Calculated properties

1. triclinic Sn5Si7 [P1], neutral interstitial Cu, 24-atom host supercell: LDA computed gap between filled and empty levels 0.000 eV
2. rhombohedral ZnSnS3 [R3c], neutral vacant Zn site, 30-atom host supercell: HSE06 computed gap between filled and empty levels 0.000 eV